DFT results

formula & space group & method & mean Mn-site bond distance (CN = 6) [Å] \\
\hline
CaCl$_5$Mn & C2/c, #15 & DFT-r2SCAN & 2.383 \\
MnO$_4$Ta & P2/c, #13 & DFT-PBEsol & 1.998 \\